Computed values

With r²SCAN+rVV10, we obtain for a neutral H interstitial in Li2CaHfF8 [I-4] (24-atom cell) a net spin moment of the cell of 1 μB and a largest spin moment on one atom of 0.719 μB.
With MS-B86bl, we obtain for a neutral Ar interstitial in Ag14InSn [P4/mmm] (32-atom cell) a density of states within about 0.4 eV of the Fermi level of 0.274 states/eV per atom.
Calculations on a neutral Se-on-Sn antisite defect (Se$_{Sn}$) (site 2 of 2) in trigonal TaSn$_3$Se$_8$ [P$\bar{3}$m1] (36 atoms/cell) with r²SCAN yield a density of states within about 0.4 eV of the Fermi level of 0.214 states/eV per atom.
Calculations on a neutral Cl-on-N antisite defect (Cl$_{N}$) in triclinic VNCl$_4$ [P$\bar{1}$] (36 atoms/cell) with vdW-DF2 yield a net spin moment of the cell of 2 μB and a largest spin moment on one atom of 1.778 μB.
With PBEsol, we obtain for CePdGa6 [P4/mmm] a density of states within about 0.4 eV of the Fermi level of 1.469 states/eV per atom.
With vdW-DF, we obtain for IrCoCu₂Al₆ [No. 156] a density of states within about 0.4 eV of the Fermi level of 0.283 states/eV per atom.
Calculations on monoclinic Y$_3$Ga$_2$Ge$_2$ [C2/m] with r²SCAN yield an energy of formation of -0.9 eV per atom.
With r²SCAN+D3(BJ), we obtain for a sheet of TlOCl [Pmmn] (2 layers) an ionization potential of 7.8 eV.